DFT results

With r²SCAN+U, we obtain for a neutral O vacancy in Hg2Ti3Ta2O13 (space group C2/c) (O-rich) a formation energy of 0.8 eV.
With r2SCAN, we obtain for the LiBa2Mg2Al5N8(100) surface (space group P-1, No. 2) (atoms: as cut) a semilocal ionisation energy of 2.11 eV and a semilocal electron affinity of -0.81 eV.
Calculations on SrTa19Ru10 (space group P4/mmm) with r2SCAN yield a density of 14.85 g/cm³, an energy above competing phases of 85 meV/atom, a cohesive energy of 7.46 eV/atom and a states at Fermi level of 0.67 per eV per atom.
Calculations on Ga2SiO3 (space group P4/n, No. 85) with r2SCAN yield a magnetic moment of 0.0 μB per atom.
With r2SCAN, we obtain for the intermetallic Ru2NbSn(114) surface (space group I4/mmm, No. 139) a work function of 4.1 eV.
With PBEsol, we obtain for Cs2Rb2Ge4Ta2O15 (space group C2, No. 5) a formation energy of -2.1 eV per atom.
With r2SCAN, we obtain for MnPdTe (space group F-43m) a largest atomic moment of 4.35 μB, a magnetisation of 0.00 T, a size of the spin polarisation at Fermi level of 0.00 % and a lead of parallel spins over the best other order of -15 meV per magnetic atom.
With r2SCAN, we obtain for Ba2Sr4C9 (space group C2/m) a bulk modulus of 59 GPa.
With r²SCAN+rVV10, we obtain for InSbO2F4 (space group P2_1/c, No. 14) a bulk modulus of 53 GPa.
Calculations on Zr2Si2SeS (space group P4mm, No. 99) with r2SCAN yield a mean surface energy of the equilibrium shape of 0.53 J/m², a share of the equilibrium shape on its main form of face of 74 %, a flatness of the equilibrium shape of 5.77, an elongation of the equilibrium shape of 1, a sphericity of the equilibrium shape of 0.59 and a formation energy of a 5 nm particle of -1.149 eV per atom.
With r2SCAN, we obtain for Ba8Lu3HfTa4O24 (space group Pm-3m) a density of 8.29 g/cm³, an energy above competing phases of 13 meV/atom, a cohesive energy of 6.85 eV/atom and a states at Fermi level of 0.11 per eV per atom.
Calculations on the intermetallic Ba4MnRh4Cu(001) surface (space group P2/m, No. 10) with r2SCAN yield a work function of 2.3 eV.
Calculations on 2H-vanadium ditelluride with r²SCAN+rVV10 yield a barrier to sliding of 2.02 meV/Å² and a barrier to sliding, at the harder gap if there are two of 2.02 meV/Å².
Calculations on the intermetallic Au3Al8(150) surface (space group Cmmm, No. 65) with r2SCAN yield a surface energy of 1.0 J/m².
With BEEF-vdW, on RPBE's structures, we obtain for the (112) face of ZrGa2Ge (zirconium gallium germanide) (space group I-4m2, No. 119) an adsorption energy of H by BEEF-vdW of -0.12 eV, an adsorption energy of OH by BEEF-vdW of -1.13 eV and an adsorption energy of H less that of OH by BEEF-vdW of 1.02 eV.
Calculations on LiAl5Sb4Te2 (space group C2, No. 5) with r²SCAN+rVV10 yield a calculated band gap of 1.6 eV.
Calculations on the (01-1) surface of Li11InMo6O24 (space group P1) with r2SCAN yield a surface energy of 0.4 J/m².
Calculations on FeZr4Ru3Te4 (iron zirconium ruthenium telluride) (space group P-43m, No. 215) with DD-RSH-CAM yield a calculated band gap by DD-RSH-CAM of 1.45 eV.
With r²SCAN+rVV10, we obtain for PtTe6 (space group R-3) a magnetic moment of 0.0 μB per atom.
With r²SCAN+U, we obtain for CuReO4 (space group P21/c) a shear modulus of 20 GPa and a Young's modulus of 53 GPa.
Calculations on Ba3CuV4(PO4)8 (space group P1, No. 1) with r²SCAN+U yield a shear modulus of 40 GPa and a Young's modulus of 99 GPa.
Calculations on lead sulphide (space group Cmcm, No. 63) with HSE06+D3 yield a magnetic moment of 0.0 μB per atom.
Calculations on GeSeS (space group C2/c) with DD-r²SCANH with spin-orbit coupling yield an excess of the least direct gap over the band gap by DD-r2SCANH of 0.20 eV.
With r2SCAN, we obtain for NiRu2Os7Cu6Zn2H2 (space group P3m1) (no spin) a volume of 12 Å³ per atom.